At the DFT (r2SCAN) level, interstitial He in diamond cubic Si (Fd-3m) (in the lowest form on its migration path) (remark: this method missed its lab check) shows a triply degenerate eigenvalue of the elastic dipole tensor (q = 0, > 0 for dilatation of the crystal) of 2.7 eV. At the DFT (r2SCAN) level, the point defect Pd_Al in B2 nickel monoaluminide (remark: not checked against measurements) shows an isotropic elastic dipole (positive for lattice expansion) of 2.4 eV. At the DFT (r2SCAN) level, a substitutional vanadium atom in wolfram (Im-3m, cubic) (remark: the same calculation in PBEsol missed its lab check) shows an isotropic elastic dipole (positive for lattice expansion) of -5.2 eV. At the RPBE level, a vacancy of C in rock-salt TiC (Fm-3m) (remark: not checked against measurements) shows an isotropic elastic dipole (positive for lattice expansion) of 1.3 eV. According to RPBE, Ru on Au's site in Au (Fm-3m) (remark: the same calculation in PBEsol missed its lab check) has an isotropic elastic dipole (positive for lattice expansion) of -3.4 eV. At the hybrid DFT (HSE06) level, the point defect Ag_C in cubic diamond (carbon) (most favourable atomic arrangement for each defect charge) shows a triply degenerate eigenvalue of the elastic dipole tensor (q = 0, > 0 for dilatation of the crystal) of 40.1 eV. According to RPBE, the point defect N_Si in nickel disilicide (Fm-3m, cubic) (remark: not checked against measurements) has an isotropic elastic dipole (positive for lattice expansion) of -6.9 eV. According to hybrid DFT (HSE06), the point defect Cu_Si in 3C-carborundum (most favourable atomic arrangement for each defect charge) (remark: not checked against measurements) has a triply degenerate eigenvalue of the elastic dipole tensor (q = 0, > 0 for dilatation of the crystal) of 4.9 eV. According to DFT (r2SCAN), the (P_Ge–P_Ge) defect complex in alpha-germanium (most favourable atomic arrangement for each defect charge) (remark: the pair may not be bound) has a principal value of the isotropic elastic dipole tensor, P, for q = +2 and EF = E_VBM (positive = expansive) of -1.8 eV. According to DFT (r2SCAN), Ga on Ta's site in rock-salt TaC (Fm-3m) (remark: not checked against measurements) has an isotropic elastic dipole (positive for lattice expansion) of -1.6 eV. According to RPBE, the point defect P_Fe in bcc elemental iron (remark: this method missed its lab check) has an isotropic elastic dipole (positive for lattice expansion) of 0.8 eV. At the RPBE level, vanadium replacing Al in CsCl-type ruthenium monoaluminide (remark: not checked against measurements) shows an isotropic elastic dipole (positive for lattice expansion) of -0.3 eV.